crystal; system; theory; remark; energetically favoured charge state with E_F at the top of the GaAs valence band [e]; stable charge q at the GaAs conduction-band edge Fermi level position [e]
Ga vacancy near the interface of Al2O3 on the Ga-terminated surface of GaAs(001); 3.2 Å into the GaAs from interface 1, the upper cation-terminated (001) face of GaAs against Al2O3, at a site bonded to 4 As; DFT-HSE06; "one site in one model; shallow levels aren't counted; includes a wider rearrangement of the stack; the defect moves or rebonds away from this site"; 3; -3